Calculated properties

Hf5Pd9P7 (Amm2), r2SCAN structure, axes a < c < b by r²SCAN + SOC + Boltzmann transport with a constant mean free path (remark: not checked against measurements) → transverse orbital magnetoresistance Δρ/ρ (averaged over three axes, with field times mean free path at 100 T nm) 3.1 %, transverse orbital magnetoresistance Δρ/ρ (averaged over three axes, with field times mean free path at 1000 T nm) 69 %, longitudinal orbital magnetoresistance Δρ/ρ (averaged over three axes, with field times mean free path at 100 T nm) 1.2 %, longitudinal orbital magnetoresistance Δρ/ρ (averaged over three axes, with field times mean free path at 1000 T nm) 24 %
tetragonal Pd5SeZn (P4/mmm), DFT-r2SCAN optimised crystal structure by r²SCAN + Boltzmann transport with a constant mean free path (remark: not checked against measurements) → transverse orbital magnetoresistance Δρ/ρ (averaged over three axes, with field times mean free path at 100 T nm) 2.1 %, transverse orbital magnetoresistance Δρ/ρ (averaged over three axes, with field times mean free path at 1000 T nm) 56 %, longitudinal orbital magnetoresistance Δρ/ρ (averaged over three axes, with field times mean free path at 100 T nm) 0.84 %, longitudinal orbital magnetoresistance Δρ/ρ (averaged over three axes, with field times mean free path at 1000 T nm) 16 %
NaCl-type zirconium monophosphide, DFT-r2SCAN optimised crystal structure by HSE06 + Boltzmann transport with a constant mean free path (remark: not checked against measurements) → transverse orbital magnetoresistance Δρ/ρ (averaged over three axes, with field times mean free path at 100 T nm) 0.41 %, transverse orbital magnetoresistance Δρ/ρ (averaged over three axes, with field times mean free path at 1000 T nm) 12 %, longitudinal orbital magnetoresistance Δρ/ρ (averaged over three axes, with field times mean free path at 100 T nm) 0.13 %, longitudinal orbital magnetoresistance Δρ/ρ (averaged over three axes, with field times mean free path at 1000 T nm) 2.6 %
B2 MgRh, DFT-r2SCAN optimised crystal structure by r²SCAN + Boltzmann transport with a constant mean free path (remark: not checked against measurements) → transverse orbital magnetoresistance Δρ/ρ (averaged over three axes, with field times mean free path at 100 T nm) 0.35 %, transverse orbital magnetoresistance Δρ/ρ (averaged over three axes, with field times mean free path at 1000 T nm) 17 %, longitudinal orbital magnetoresistance Δρ/ρ (averaged over three axes, with field times mean free path at 100 T nm) 0.060 %, longitudinal orbital magnetoresistance Δρ/ρ (averaged over three axes, with field times mean free path at 1000 T nm) 2.0 %
monoclinic BaIr2Si2 (P2_1/c), crystal structure from r²SCAN, cell edges b, c, a in order of increasing length by HSE06 + Boltzmann transport with a constant mean free path (remark: not checked against measurements) → transverse orbital magnetoresistance Δρ/ρ (averaged over three axes, with field times mean free path at 100 T nm) 1.6 %, transverse orbital magnetoresistance Δρ/ρ (averaged over three axes, with field times mean free path at 1000 T nm) 48 %, longitudinal orbital magnetoresistance Δρ/ρ (averaged over three axes, with field times mean free path at 100 T nm) 0.78 %, longitudinal orbital magnetoresistance Δρ/ρ (averaged over three axes, with field times mean free path at 1000 T nm) 15 %
tetragonal lutetium nickel borocarbide (I4/mmm), DFT-r2SCAN optimised crystal structure by LAK + Boltzmann transport with a constant mean free path (remark: not checked against measurements) → transverse orbital magnetoresistance Δρ/ρ (averaged over three axes, with field times mean free path at 100 T nm) 1.2 %, transverse orbital magnetoresistance Δρ/ρ (averaged over three axes, with field times mean free path at 1000 T nm) 27 %, longitudinal orbital magnetoresistance Δρ/ρ (averaged over three axes, with field times mean free path at 100 T nm) 0.65 %, longitudinal orbital magnetoresistance Δρ/ρ (averaged over three axes, with field times mean free path at 1000 T nm) 17 %
cubic NbO3Sr, DFT-r2SCAN optimised crystal structure by r²SCAN + Boltzmann transport with a constant mean free path (remark: not checked against measurements) → transverse orbital magnetoresistance Δρ/ρ (averaged over three axes, with field times mean free path at 100 T nm) 0.40 %, transverse orbital magnetoresistance Δρ/ρ (averaged over three axes, with field times mean free path at 1000 T nm) 13 %, longitudinal orbital magnetoresistance Δρ/ρ (averaged over three axes, with field times mean free path at 100 T nm) 0.16 %, longitudinal orbital magnetoresistance Δρ/ρ (averaged over three axes, with field times mean free path at 1000 T nm) 2.1 %
tetragonal AsLaNiO (P4/nmm), DFT-r2SCAN optimised crystal structure by r²SCAN + Boltzmann transport with a constant mean free path (remark: not checked against measurements) → transverse orbital magnetoresistance Δρ/ρ (averaged over three axes, with field times mean free path at 100 T nm) 0.43 %, transverse orbital magnetoresistance Δρ/ρ (averaged over three axes, with field times mean free path at 1000 T nm) 29 %, longitudinal orbital magnetoresistance Δρ/ρ (averaged over three axes, with field times mean free path at 100 T nm) 0.21 %, longitudinal orbital magnetoresistance Δρ/ρ (averaged over three axes, with field times mean free path at 1000 T nm) 12 %
cubic Ni2Zr (Fd-3m), DFT-r2SCAN optimised crystal structure by HSE06 + Boltzmann transport with a constant mean free path (remark: not checked against measurements; the lattice has imaginary phonons at 295 K in one or more functionals) → transverse orbital magnetoresistance Δρ/ρ (averaged over three axes, with field times mean free path at 100 T nm) 1.7 %, transverse orbital magnetoresistance Δρ/ρ (averaged over three axes, with field times mean free path at 1000 T nm) 47 %, longitudinal orbital magnetoresistance Δρ/ρ (averaged over three axes, with field times mean free path at 100 T nm) 0.91 %, longitudinal orbital magnetoresistance Δρ/ρ (averaged over three axes, with field times mean free path at 1000 T nm) 13 %
LaNi9Si2 (I41/amd), r2SCAN structure by HSE06 + Boltzmann transport with a constant mean free path (remark: not checked against measurements) → transverse orbital magnetoresistance Δρ/ρ (averaged over three axes, with field times mean free path at 100 T nm) 3.7 %, transverse orbital magnetoresistance Δρ/ρ (averaged over three axes, with field times mean free path at 1000 T nm) 73 %, longitudinal orbital magnetoresistance Δρ/ρ (averaged over three axes, with field times mean free path at 100 T nm) 1.8 %, longitudinal orbital magnetoresistance Δρ/ρ (averaged over three axes, with field times mean free path at 1000 T nm) 21 %
Tl2PdSe2 (Pbam), r2SCAN structure, axes c < a < b by PBEsol + Boltzmann transport with a constant mean free path (remark: not checked against measurements; without dispersion, so weakly bound layers or chains may lie too far apart; it has a gap, or nearly one, in some functional, so may be no metal) → transverse orbital magnetoresistance Δρ/ρ (averaged over three axes, with field times mean free path at 100 T nm) 2.4 %, transverse orbital magnetoresistance Δρ/ρ (averaged over three axes, with field times mean free path at 1000 T nm) 120 %, longitudinal orbital magnetoresistance Δρ/ρ (averaged over three axes, with field times mean free path at 100 T nm) 0.54 %, longitudinal orbital magnetoresistance Δρ/ρ (averaged over three axes, with field times mean free path at 1000 T nm) 9.0 %
La3HfBi5 (P63/mcm), r2SCAN structure by LAK + Boltzmann transport with a constant mean free path (remark: not checked against measurements; without dispersion, so weakly bound layers or chains may lie too far apart) → transverse orbital magnetoresistance Δρ/ρ (averaged over three axes, with field times mean free path at 100 T nm) 2.7 %, transverse orbital magnetoresistance Δρ/ρ (averaged over three axes, with field times mean free path at 1000 T nm) 44 %, longitudinal orbital magnetoresistance Δρ/ρ (averaged over three axes, with field times mean free path at 100 T nm) 1.9 %, longitudinal orbital magnetoresistance Δρ/ρ (averaged over three axes, with field times mean free path at 1000 T nm) 22 %
3R-CNb2S2, DFT-r2SCAN optimised crystal structure by r²SCAN + Boltzmann transport with a constant mean free path (remark: not checked against measurements; without dispersion, so weakly bound layers or chains may lie too far apart) → transverse orbital magnetoresistance Δρ/ρ (averaged over three axes, with field times mean free path at 100 T nm) 1.5 %, transverse orbital magnetoresistance Δρ/ρ (averaged over three axes, with field times mean free path at 1000 T nm) 53 %, longitudinal orbital magnetoresistance Δρ/ρ (averaged over three axes, with field times mean free path at 100 T nm) 0.75 %, longitudinal orbital magnetoresistance Δρ/ρ (averaged over three axes, with field times mean free path at 1000 T nm) 21 %
tetragonal AgHf (P4/nmm), DFT-r2SCAN optimised crystal structure by LAK + Boltzmann transport with a constant mean free path (remark: not checked against measurements) → transverse orbital magnetoresistance Δρ/ρ (averaged over three axes, with field times mean free path at 100 T nm) 0.79 %, transverse orbital magnetoresistance Δρ/ρ (averaged over three axes, with field times mean free path at 1000 T nm) 24 %, longitudinal orbital magnetoresistance Δρ/ρ (averaged over three axes, with field times mean free path at 100 T nm) 0.32 %, longitudinal orbital magnetoresistance Δρ/ρ (averaged over three axes, with field times mean free path at 1000 T nm) 8.6 %
hexagonal LaRh3 (P6_3/mmc), DFT-r2SCAN optimised crystal structure by r²SCAN + SOC + Boltzmann transport with a constant mean free path (remark: not checked against measurements) → transverse orbital magnetoresistance Δρ/ρ (averaged over three axes, with field times mean free path at 100 T nm) 5.6 %, transverse orbital magnetoresistance Δρ/ρ (averaged over three axes, with field times mean free path at 1000 T nm) 110 %, longitudinal orbital magnetoresistance Δρ/ρ (averaged over three axes, with field times mean free path at 100 T nm) 1.5 %, longitudinal orbital magnetoresistance Δρ/ρ (averaged over three axes, with field times mean free path at 1000 T nm) 15 %
SrNi2Sb2 (I4/mmm), r2SCAN structure by r²SCAN + SOC + Boltzmann transport with a constant mean free path (remark: not checked against measurements) → transverse orbital magnetoresistance Δρ/ρ (averaged over three axes, with field times mean free path at 100 T nm) 0.65 %, transverse orbital magnetoresistance Δρ/ρ (averaged over three axes, with field times mean free path at 1000 T nm) 24 %, longitudinal orbital magnetoresistance Δρ/ρ (averaged over three axes, with field times mean free path at 100 T nm) 0.15 %, longitudinal orbital magnetoresistance Δρ/ρ (averaged over three axes, with field times mean free path at 1000 T nm) 6.1 %
hexagonal InSe2Ta (P-6m2), DFT-r2SCAN optimised crystal structure by HSE06 + Boltzmann transport with a constant mean free path (remark: not checked against measurements; the lattice has imaginary phonons at 295 K in one or more functionals) → transverse orbital magnetoresistance Δρ/ρ (averaged over three axes, with field times mean free path at 100 T nm) 1.1 %, transverse orbital magnetoresistance Δρ/ρ (averaged over three axes, with field times mean free path at 1000 T nm) 34 %, longitudinal orbital magnetoresistance Δρ/ρ (averaged over three axes, with field times mean free path at 100 T nm) 0.36 %, longitudinal orbital magnetoresistance Δρ/ρ (averaged over three axes, with field times mean free path at 1000 T nm) 6.8 %
monoclinic molybdenum diarsenide (C2/m), crystal structure from r²SCAN, cell edges b, c, a in order of increasing length by HSE06 + Boltzmann transport with a constant mean free path (remark: not checked against measurements) → transverse orbital magnetoresistance Δρ/ρ (averaged over three axes, with field times mean free path at 100 T nm) 0.81 %, transverse orbital magnetoresistance Δρ/ρ (averaged over three axes, with field times mean free path at 1000 T nm) 36 %, longitudinal orbital magnetoresistance Δρ/ρ (averaged over three axes, with field times mean free path at 100 T nm) 0.43 %, longitudinal orbital magnetoresistance Δρ/ρ (averaged over three axes, with field times mean free path at 1000 T nm) 14 %
orthorhombic platinum silicide (Pnma), r2SCAN-relaxed structure, b < a < c by r²SCAN + SOC + Boltzmann transport with a constant mean free path (remark: not checked against measurements; the lattice has imaginary phonons at 295 K in one or more functionals) → transverse orbital magnetoresistance Δρ/ρ (averaged over three axes, with field times mean free path at 100 T nm) 1.6 %, transverse orbital magnetoresistance Δρ/ρ (averaged over three axes, with field times mean free path at 1000 T nm) 38 %, longitudinal orbital magnetoresistance Δρ/ρ (averaged over three axes, with field times mean free path at 100 T nm) 0.37 %, longitudinal orbital magnetoresistance Δρ/ρ (averaged over three axes, with field times mean free path at 1000 T nm) 8.7 %
tetragonal Ni2ScSi2 (I4/mmm), DFT-r2SCAN optimised crystal structure by r²SCAN + Boltzmann transport with a constant mean free path (remark: not checked against measurements) → transverse orbital magnetoresistance Δρ/ρ (averaged over three axes, with field times mean free path at 100 T nm) 0.74 %, transverse orbital magnetoresistance Δρ/ρ (averaged over three axes, with field times mean free path at 1000 T nm) 25 %, longitudinal orbital magnetoresistance Δρ/ρ (averaged over three axes, with field times mean free path at 100 T nm) 0.38 %, longitudinal orbital magnetoresistance Δρ/ρ (averaged over three axes, with field times mean free path at 1000 T nm) 12 %
fluorite-type nickel disilicide, DFT-r2SCAN optimised crystal structure by PBEsol + Boltzmann transport with a constant mean free path (remark: not checked against measurements) → transverse orbital magnetoresistance Δρ/ρ (averaged over three axes, with field times mean free path at 100 T nm) 1.0 %, transverse orbital magnetoresistance Δρ/ρ (averaged over three axes, with field times mean free path at 1000 T nm) 33 %, longitudinal orbital magnetoresistance Δρ/ρ (averaged over three axes, with field times mean free path at 100 T nm) 0.74 %, longitudinal orbital magnetoresistance Δρ/ρ (averaged over three axes, with field times mean free path at 1000 T nm) 14 %
hexagonal AlPb3Zr5 (P6_3/mcm), DFT-r2SCAN optimised crystal structure by r²SCAN + SOC + Boltzmann transport with a constant mean free path (remark: not checked against measurements) → transverse orbital magnetoresistance Δρ/ρ (averaged over three axes, with field times mean free path at 100 T nm) 4.0 %, transverse orbital magnetoresistance Δρ/ρ (averaged over three axes, with field times mean free path at 1000 T nm) 77 %, longitudinal orbital magnetoresistance Δρ/ρ (averaged over three axes, with field times mean free path at 100 T nm) 1.4 %, longitudinal orbital magnetoresistance Δρ/ρ (averaged over three axes, with field times mean free path at 1000 T nm) 23 %
orthorhombic B4LuRu (Pbam), r2SCAN-optimized geometry with lattice parameters c < a < b by r²SCAN + SOC + Boltzmann transport with a constant mean free path (remark: not checked against measurements) → transverse orbital magnetoresistance Δρ/ρ (averaged over three axes, with field times mean free path at 100 T nm) 1.9 %, transverse orbital magnetoresistance Δρ/ρ (averaged over three axes, with field times mean free path at 1000 T nm) 47 %, longitudinal orbital magnetoresistance Δρ/ρ (averaged over three axes, with field times mean free path at 100 T nm) 0.26 %, longitudinal orbital magnetoresistance Δρ/ρ (averaged over three axes, with field times mean free path at 1000 T nm) 5.2 %
orthorhombic ReSiTa (Ima2), r2SCAN-optimized geometry with lattice parameters c < a < b by PBEsol + Boltzmann transport with a constant mean free path (remark: not checked against measurements) → transverse orbital magnetoresistance Δρ/ρ (averaged over three axes, with field times mean free path at 100 T nm) 1.7 %, transverse orbital magnetoresistance Δρ/ρ (averaged over three axes, with field times mean free path at 1000 T nm) 58 %, longitudinal orbital magnetoresistance Δρ/ρ (averaged over three axes, with field times mean free path at 100 T nm) 0.46 %, longitudinal orbital magnetoresistance Δρ/ρ (averaged over three axes, with field times mean free path at 1000 T nm) 9.5 %
hexagonal AsLaPd (P6_3/mmc), DFT-r2SCAN optimised crystal structure by LAK + Boltzmann transport with a constant mean free path (remark: not checked against measurements; its Fermi surface is small, so slight doping could change this greatly) → transverse orbital magnetoresistance Δρ/ρ (averaged over three axes, with field times mean free path at 100 T nm) 2.5 %, transverse orbital magnetoresistance Δρ/ρ (averaged over three axes, with field times mean free path at 1000 T nm) 150 %, longitudinal orbital magnetoresistance Δρ/ρ (averaged over three axes, with field times mean free path at 100 T nm) 0.078 %, longitudinal orbital magnetoresistance Δρ/ρ (averaged over three axes, with field times mean free path at 1000 T nm) 1.3 %
ZrAu3 (Pmmn), r2SCAN structure, axes a < c < b by LAK + Boltzmann transport with a constant mean free path (remark: not checked against measurements) → transverse orbital magnetoresistance Δρ/ρ (averaged over three axes, with field times mean free path at 100 T nm) 2.1 %, transverse orbital magnetoresistance Δρ/ρ (averaged over three axes, with field times mean free path at 1000 T nm) 43 %, longitudinal orbital magnetoresistance Δρ/ρ (averaged over three axes, with field times mean free path at 100 T nm) 1.3 %, longitudinal orbital magnetoresistance Δρ/ρ (averaged over three axes, with field times mean free path at 1000 T nm) 19 %
tetragonal BaNb7O9 (P4/mmm), DFT-r2SCAN optimised crystal structure by PBEsol + Boltzmann transport with a constant mean free path (remark: not checked against measurements) → transverse orbital magnetoresistance Δρ/ρ (averaged over three axes, with field times mean free path at 100 T nm) 1.7 %, transverse orbital magnetoresistance Δρ/ρ (averaged over three axes, with field times mean free path at 1000 T nm) 55 %, longitudinal orbital magnetoresistance Δρ/ρ (averaged over three axes, with field times mean free path at 100 T nm) 0.71 %, longitudinal orbital magnetoresistance Δρ/ρ (averaged over three axes, with field times mean free path at 1000 T nm) 7.5 %
hexagonal Ni12P7Y2 (P-6), DFT-r2SCAN optimised crystal structure by HSE06 + Boltzmann transport with a constant mean free path (remark: not checked against measurements) → transverse orbital magnetoresistance Δρ/ρ (averaged over three axes, with field times mean free path at 100 T nm) 1.6 %, transverse orbital magnetoresistance Δρ/ρ (averaged over three axes, with field times mean free path at 1000 T nm) 60 %, longitudinal orbital magnetoresistance Δρ/ρ (averaged over three axes, with field times mean free path at 100 T nm) 0.88 %, longitudinal orbital magnetoresistance Δρ/ρ (averaged over three axes, with field times mean free path at 1000 T nm) 20 %
orthorhombic GeNiPt2 (Fmmm), r2SCAN-relaxed structure, a < b < c by PBEsol + Boltzmann transport with a constant mean free path (remark: not checked against measurements) → transverse orbital magnetoresistance Δρ/ρ (averaged over three axes, with field times mean free path at 100 T nm) 3.5 %, transverse orbital magnetoresistance Δρ/ρ (averaged over three axes, with field times mean free path at 1000 T nm) 94 %, longitudinal orbital magnetoresistance Δρ/ρ (averaged over three axes, with field times mean free path at 100 T nm) 1.2 %, longitudinal orbital magnetoresistance Δρ/ρ (averaged over three axes, with field times mean free path at 1000 T nm) 15 %
cubic AuLiMgSn (F-43m), DFT-r2SCAN optimised crystal structure by r²SCAN + SOC + Boltzmann transport with a constant mean free path (remark: not checked against measurements; the lattice has imaginary phonons at 295 K in one or more functionals) → transverse orbital magnetoresistance Δρ/ρ (averaged over three axes, with field times mean free path at 100 T nm) 2.2 %, transverse orbital magnetoresistance Δρ/ρ (averaged over three axes, with field times mean free path at 1000 T nm) 71 %, longitudinal orbital magnetoresistance Δρ/ρ (averaged over three axes, with field times mean free path at 100 T nm) 1.6 %, longitudinal orbital magnetoresistance Δρ/ρ (averaged over three axes, with field times mean free path at 1000 T nm) 23 %
HfWSi (Pnma), r2SCAN structure, axes b < a < c by r²SCAN + SOC + Boltzmann transport with a constant mean free path (remark: not checked against measurements) → transverse orbital magnetoresistance Δρ/ρ (averaged over three axes, with field times mean free path at 100 T nm) 3.2 %, transverse orbital magnetoresistance Δρ/ρ (averaged over three axes, with field times mean free path at 1000 T nm) 83 %, longitudinal orbital magnetoresistance Δρ/ρ (averaged over three axes, with field times mean free path at 100 T nm) 0.97 %, longitudinal orbital magnetoresistance Δρ/ρ (averaged over three axes, with field times mean free path at 1000 T nm) 20 %
CaAgBi (P63/mmc), r2SCAN structure by r²SCAN + SOC + Boltzmann transport with a constant mean free path (remark: not checked against measurements; without dispersion, so weakly bound layers or chains may lie too far apart; its Fermi surface is small, so slight doping could change this greatly) → transverse orbital magnetoresistance Δρ/ρ (averaged over three axes, with field times mean free path at 100 T nm) 3.2 %, transverse orbital magnetoresistance Δρ/ρ (averaged over three axes, with field times mean free path at 1000 T nm) 140 %, longitudinal orbital magnetoresistance Δρ/ρ (averaged over three axes, with field times mean free path at 100 T nm) 0.63 %, longitudinal orbital magnetoresistance Δρ/ρ (averaged over three axes, with field times mean free path at 1000 T nm) 10 %